First-principles data

When Bi substituting for P (next to 6 Nb) in Ta3Nb5As3P5 (P1) (1 in 10) is calculated with SG4 (remark: doubtful: it includes the strain energy of another functional's geometry), the ΔE_sub is 3.78 eV.
We ran PET-OMat-S+D3(BJ) (machine-learned potential) on a Sb(S) center (site 3 of 3) in HfSn3S3Se5 (P3m1) (on 1 of 9 sublattice sites) and found that its ΔE_sub is 1.54 eV.
We ran PBEsol on Hg substituting for In (site 2 of 2) in Rb4In2S5 (P-1) (1 in 8) and found that its ΔE_sub is 2.38 eV.
When Nb substituting for Ti in Ti3AlC (Pm-3m) (1 in 24) is calculated with BEEF-vdW, the ΔE_sub is 0.57 eV.